At the DFT-HSE06 level, RbNaZnF6 (P312) (remark: doubtful: a missing or small moment may come from starting with too little spin, or none) shows an E_f of -1.81 eV/atom.
At the DD-RSH-CAM level, HgCdS2 (Cm) shows a computed direct gap Eg,dir of 1.456 eV.